Calculated properties

transition-state theory on ωB97M-V//r²SCAN+rVV10 predicts that the reaction [C8H11O2Si]* + Mo(CO)6 → [C8H11O2Si]Mo(CO)5* + CO at a full inhibitor layer of trimethoxy(phenyl)silane (bound by SiPh(OMe)3 + H* → SiC8H11O2* + CH4O; 2.1 per nm²) on amorphous SiO2 with 4.1 OH/nm² (1.45 nm² surface unit cell, gas-phase pressure of 10 Pa) (remark: not checked against measurements; one patch of a glass that a learned potential made; the slab has a lower form; with estimated vibrations) has an E_a(from adsorbed state, 250 °C) in the Arrhenius rate law of 1.16 eV, a log10 k_fwd (k_fwd in s⁻¹, adsorbed reactant) at 250 °C of 1.9, a decadic logarithm of the reverse reaction rate constant, k in s⁻¹, at 250 °C of 7.1, an Arrhenius activation energy for product desorption into the gas phase at 250 °C of 0.16 eV, a log10[k_des(product) (s⁻¹)] at 250 °C of 12.0 and a log10 of the probability of reaction per gas-surface collision at 250 °C of -9.3.